Calculated properties

In7PAs4Sb2 in R3m, neutral In vacancy (site 1 of 7), 42-atom cell | BEEF-vdW | total spin moment m_s of the cell 1.028 μ_B | maximum spin magnetic moment on a single atom 0.192 μ_B
CaBiO₂I in I4mm, tetragonal, indium-for-calcium substitution, 1 in every 5 substituted | LDA (remark: doubtful: the moment doesn't fit the electron count, so bands are partly filled on this k-mesh) | total spin moment m_s of the cell 0.817 μ_B | maximum spin magnetic moment on a single atom 0.274 μ_B
murdochite-type Mg₆MnO₈, sodium-for-magnesium substitution, x_Na = 4.17% | PBEsol | total spin moment m_s of the cell 11 μ_B | maximum spin magnetic moment on a single atom 2.508 μ_B
Na2Pd3O4 in Immm, Ga substituting for Pd (site 2 of 2), 1 in 12 | r2SCAN (remark: doubtful: the moment doesn't fit the electron count, so bands are partly filled on this k-mesh) | total spin moment m_s of the cell 0.780 μ_B | maximum spin magnetic moment on a single atom 0.159 μ_B
beta-cristobalite silicon(IV) oxide in I4̄2d, tetragonal, rhenium-for-silicon substitution, 1 in every 16 substituted | PBEsol | total spin moment m_s of the cell 1 μ_B
InScO₃ in R3m, rhombohedral, neutral scandium vacancy defect, 35-site supercell | PBEsol | total spin moment m_s of the cell 2.999 μ_B | maximum spin magnetic moment on a single atom 0.411 μ_B
strontium scandate (SrSc₂O₄) in Cmcm, orthorhombic, neutral scandium vacancy defect, 42-site supercell | r2SCAN | total spin moment m_s of the cell 3 μ_B | maximum spin magnetic moment on a single atom 0.804 μ_B
Cd3ZnS4 in R3m, neutral Cd vacancy (site 1 of 3), 32-atom cell | HSE06 (remark: doubtful) | total spin moment m_s of the cell 2 μ_B
Rb2TeBr4I2 in I4/m, neutral I vacancy, 36-atom cell | GAM | total spin moment m_s of the cell 0.998 μ_B | maximum spin magnetic moment on a single atom 0.276 μ_B
K₂MgC₂O₆ in R3̄m, rhombohedral, neutral carbon vacancy defect, 44-site supercell | r2SCAN | total spin moment m_s of the cell 4 μ_B | maximum spin magnetic moment on a single atom 1.219 μ_B
AuAsS₄ in P1̄, triclinic, neutral gold vacancy defect (site 1 of 2), 36-site supercell | PBEsol | total spin moment m_s of the cell 1 μ_B | maximum spin magnetic moment on a single atom 0.350 μ_B
monoclinic gadolinium orthoniobate | HSE06 | total spin moment m_s of the cell 28 μ_B | maximum spin magnetic moment on a single atom 6.843 μ_B
Na₂TlSbI₆ in R3, rhombohedral, neutral sodium vacancy defect (site 1 of 2), 30-site supercell | HSE06 (remark: doubtful) | total spin moment m_s of the cell 0.500 μ_B | maximum spin magnetic moment on a single atom 0.103 μ_B
delta′-strontium metasilicate in P2₁/c, monoclinic, boron-for-silicon substitution (site 1 of 2), 1 in every 8 substituted | r2SCAN+rVV10 | total spin moment m_s of the cell 1 μ_B | maximum spin magnetic moment on a single atom 0.377 μ_B
Ba2SrNBi in P2/m, Sn substituting for Bi, 1 in 6 | HSE06 (remark: doubtful) | total spin moment m_s of the cell 0.250 μ_B | maximum spin magnetic moment on a single atom 0.046 μ_B
LaFeAl₂O₆ in R3, rhombohedral, neutral aluminum vacancy defect (site 2 of 2), 40-site supercell | PBEsol (remark: not the ground state) | total spin moment m_s of the cell 17 μ_B | maximum spin magnetic moment on a single atom 3.854 μ_B